Computed values

compound & symmetry & case & method & remark & result \\
\hline
adsorbed NO on the Mo–Si-terminated t-MoSi$_{2}$(110) surface (t = tetragonal) & - & - & rev-vdW-DF2 & this method missed its lab check on binding energies; some starts fell apart, so it may be short-lived & harmonic Gibbs free energy of adsorption at 10 Pa and 200 °C -1.91 eV; harmonic Gibbs free energy of adsorption at 10 Pa and 300 °C -1.64 eV; harmonic Gibbs free energy of adsorption at 10 Pa and 400 °C -1.38 eV \\
Ti-doped zinc-blende Zn$_{0.67}$Mg$_{0.33}$O (2.08% of cation sites) with 2.08% compensating cation vacancies & - & zero external stress, random alloy modelled by one Zn$_{30}$Mg$_{16}$TiO$_{48}$ SQS & r²SCAN+rVV10 & not checked against measurements & total energy difference with respect to the wurtzite phase 33.3 meV per formula unit \\
hydrogen incorporated interstitially at the coincidence phase boundary between (111)-oriented Al$_{3}$Sc and N-terminated, (111)-oriented TiN & - & area per solute 0.87 nm², supercell with 1:4 surface cells, rotation angle 0°, in-plane strains in TiN of -3.4% and -3.4% & DFT-r2SCAN & not checked against measurements; an idealized interface, with no sites tried inside the TiN & E$_{seg}$,min (bulk interstitial reference in Al$_{3}$Sc, negative = bound) -0.90 eV \\
an O vacancy near the interface of SiO2 on Si0.75Ge0.25(110) strained to Si & - & 5.5 Å into the amorphous SiO2 from interface 2, at a site bonded to 2 Si, Fermi level at the VBM of Si0.75Ge0.25, against O2 molecules & HISS & one site in one model; not converged with the cell's size; not checked against measurements & formation energy for a defect charge of +2 8.34 eV \\
SiTa$_{2}$ & #140 & Si monovacancy (V$_{\mathrm{Si}}$) & r²SCAN + transition-state theory with r²SCAN vibrations & this method missed its lab check on diffusion in compounds & log10 D$_{d}$ ∥ c (defect diffusivity in cm²/s, T = 300 °C) -14.8 \\
wurtzite Al$_{0.75}$Sc$_{0.25}$N doped with Zr (6.25% of cation sites), charge-compensated by cation vacancies (2.08% of cation sites) & - & (0001) growth plane, 0% biaxial strain, disorder represented by a single quasi-random Al$_{32}$Sc$_{12}$Zr$_{3}$N$_{48}$ supercell & r²SCAN+rVV10 & - & effective coordination number of nitrogen 3.7; mean bond length at N sites 1.943 Å \\
magnesium and tantalum co-doped tetragonal-phase ZrO$_{2}$ (P42/nmc), at 3.12% and 6.25% of cation sites, respectively & - & zero external stress, random alloy modelled by one Zr$_{29}$Ta$_{2}$MgO$_{64}$ SQS & DFT-r2SCAN & not checked against measurements & direction-averaged optical permittivity 5.05 \\
reaction Ni(tmeda)Cl2(g) + 2 SiH2Cl2(g) → NiSi(s) + tmeda(g) + SiCl2(g) + 4 HCl(g) & - & tmeda: tetramethylethylenediamine & ωB97M-V with measured sublimation enthalpies and rev-vdW-DF2's formation energy of the solid & this method missed its lab check & ΔH$_{rxn}$(298 K) 3.04 eV \\
monoclinic ZrO$_{2}$(010) sandwiched between TiN(001) electrodes with an excess of 5.5 O atoms/nm² & - & added Ti atom (bonded to 6 O at 1.88 to 2.11 Å; 3.1 Å into the monoclinic ZrO2(010) from the electrode's outer plane) at Ti on Zr's site (3.0 Å into the monoclinic ZrO2(010) from the electrode's outer plane) in a stack & r²SCAN ΔSCF & atoms' shifts narrowly missed their lab check; one small model of the interface; a final state screened by an electron from the metal, up to 1 eV under the poorly screened one & E$_{B}$(Ti 2p3/2) relative to E$_{F}$, calibrated to one measured peak 456.84 eV; Ti 2p core-electron binding energy (CEBE) minus its mean inside the electrode without the defect 1.79 eV \\
the gas-phase abstraction Ru(CH2CHCHCH2)(PhEt) + CH3 → Ru(cyclo[C(CH2CH2)CHCHCHCHCH])(CH2CHCHCH2) + CH4 & - & PhEt: ethylbenzene & ωB97M-V//ωB97X-D3(BJ) & this method missed its lab check on transition metals' reaction enthalpies & molar reaction enthalpy Δ$_{r}$H at T = 298 K -16.6 kJ/mol; ΔG$_{rxn}$ (100 °C, 1 bar) -15.3 kJ/mol; ΔG$_{rxn}$ (200 °C, 1 bar) -15.1 kJ/mol; ΔG$_{rxn}$ (300 °C, 1 bar) -15.0 kJ/mol; ΔG$_{rxn}$ (400 °C, 1 bar) -14.8 kJ/mol \\
monoclinic (P21/c) HfO2 with Ta on 6.25% of the cation sites and N on 3.12% of the anion sites & - & stress-free, one quasi-random Hf30Ta2O62N2 cell & r²SCAN+rVV10 & - & average Bader charge of Ta 2.95 e; average Bader charge of Hf 2.72 e; average Bader charge of O -1.36 e; average Bader charge of N -1.68 e \\
1,3-cyclohexadiene molecule adsorbed on the (0001) surface of ruthenium & - & chd: 1,3-cyclohexadiene & detailed balance with unit sticking on rev-vdW-DF2 & this method missed its lab check on binding energies & log10(k$_{des}$/s⁻¹) at 200 °C -8.4; log10(k$_{des}$/s⁻¹) at 300 °C -3.8; log10(k$_{des}$/s⁻¹) at 400 °C -0.6 \\
amorphous In-Ga-Zn oxide (In:Ga:Zn = 1:3:6) & - & O atom (bonded to 1 In, 1 Ga and 2 Zn at 1.85 to 2.24 Å), defect-free, quenched sample 2 & r²SCAN with semicore states & such values missed their lab check; a learned potential made the glass & NQCC C_Q for ¹⁷O -2.08 MHz \\
the first intermediate in the aqueous cleavage of the Ta-O bond of TaO(OH)2-OTaO(OH)2 (a cluster model of Ta2O5) by H3PO4 & - & 3 further explicit waters, etchant at 1 mol/L, a path on which the metal first binds the new group; at this point: with the bond whole and a new group other than water on the metal & ωB97M-V/SMD//B3LYP-D4 & - & Wiberg bond order between the central Ta and the leaving O 0.82; partial charge on the central Ta from IAO population analysis 1.91 e; IAO charge on the leaving O -0.78 e \\
gaseous InF2(NH2) & - & name: amidodifluoroindium & CCSD(T)//ωB97X-D3(BJ) & not checked against measurements & vertical ionization potential 10.82 eV; first adiabatic ionization energy 9.86 eV; vertical electron affinity (VEA) 0.65 eV; adiabatic electron affinity 1.63 eV; vertical detachment energy (VDE) of the anion 2.89 eV \\
NbBr$_{4}$(ads) → NbBr$_{3}$(ads) + Br(ads) on Si-terminated NbSi$_{2}$(10$\bar{1}$2) & - & - & rev-vdW-DF2 & this method puts whole depositions too far uphill; the surface itself rearranges & reaction energy with each species adsorbed separately -0.60 eV \\
wurtzite GaN co-doped with Zn (33.3% of cation sites) and Nb (16.7% of cation sites) & - & zero external stress, random alloy modelled by one Ga$_{24}$Zn$_{16}$Nb$_{8}$N$_{48}$ SQS & r²SCAN+rVV10 & not checked against measurements & static dielectric constant perpendicular to c at fixed strain 12.25; c-axis static dielectric constant, strain-clamped 15.35 \\
single Sr atom on freestanding graphene with a divacancy reconstructed into three pentagons and three heptagons & - & activated state for permeation through the membrane & r²SCAN+rVV10 & - & vertical distance from the sheet midplane 0.10 Å; net Bader charge of Sr 1.45 e; μ_Sr (Hirshfeld) 0.06 μB; spin moment of the whole cell (N↑ − N↓) 0 μB; distance of closest approach between Sr and C atoms 2.22 Å; sheet deformation energy 11.06 eV \\
amorphous Ga-Zn mixed oxide with a molar Ga-to-Zn ratio of 1:2 & - & O atom (bonded to 1 Ga and 2 Zn; 3.08 Å from the defect) at an O vacancy holding one H (charge +1; as H on metal; the missing O was bonded to 4 Zn; nearest metals Zn at 1.8 Å, Zn at 2.0 Å, Zn at 2.5 Å, Zn at 3.0 Å and Ga at 3.0 Å) & DFT-r2SCAN & such values missed their lab check; a learned potential made the glass & NQCC C_Q for ¹⁷O 4.92 MHz; asymmetry η$_{Q}$ of the quadrupole coupling tensor 0.83 \\
reaction of [Ni(H$_{2}$O)$_{6}$]²⁺ with CH$_{5}$N in water to give [Ni(CH$_{5}$N)(H$_{2}$O)$_{5}$]²⁺ and H$_{2}$O & - & ligand, in any protonation state: methylamine & PBE0-D3(BJ)/SMD//B3LYP-D4 with no outer waters & the same calculation in ωB97M-V/SMD missed its lab check; the method's mean absolute error on like measurements is 8.8 log units & lg K for complex formation at 25 °C 5.6 \\
(01$\bar{1}$2) face of α-AlF$_{3}$ after addition of one AlF$_{3}$ formula unit & - & reaction Al(Me2amd)3* → Al(Me2amd)3(g) (Me2amd = N,N'-dimethylacetamidinate) at the added Al atom (originally bonded to 5 F), cell area 1.92 nm² & ωB97M-V//r²SCAN+rVV10 & not checked against measurements; a state may be metastable & E$_{des}$(etch product) 3.58 eV \\
Si$_{2}$W & #139 & suspended 1.26 nm diameter [100]-oriented nanowire, modeled as a periodic W$_{10}$Si$_{20}$ cell of 30 atoms & DFT-r2SCAN & another spin state competes & density of states at the Fermi level 0.462 states/(eV atom) \\
unsupported 5-cation-layer Hf$_{0.5}$Zr$_{0.5}$O$_{2}$ (111) slab cleaved from the centrosymmetric orthorhombic Pbcn phase & - & cations ordered in alternating Hf and Zr planes, 2 H$_{2}$O added to each face of the 48 Å² surface cell, Miller indices for a 4.9 × 5.7 × 5.2 Å cell & r²SCAN+rVV10 & not checked against measurements; sensitive to the arrangement of H & average metal–oxygen bond distance for O bonded to 2 cations on the side with the lower vacuum level 2.00 Å; ⟨q$_{Bader}$⟩ of O bound to 2 cations at the lower-E$_{vac}$ surface -1.29 e; average metal–oxygen bond distance for O bonded to 3 cations on the side with the lower vacuum level 2.12 Å; ⟨q$_{Bader}$⟩ of O bound to 3 cations at the lower-E$_{vac}$ surface -1.35 e; average bond length of OH bonded to 1 cation on the surface with the lower vacuum level 2.02 Å; mean QTAIM charge of OH bonded to 1 cation at the surface with the lower vacuum energy level -0.67 e \\
clean GaN(10$\bar{1}$0) surface & - & intact adsorbed acetic acid, adsorption density 1.01 nm⁻² & r²SCAN on r²SCAN+rVV10 geometries & at best metastable, as a reacted form is lower & adsorption-induced vacuum level shift ΔE$_{vac}$ (relative to the surface without adsorbate) 0.59 eV \\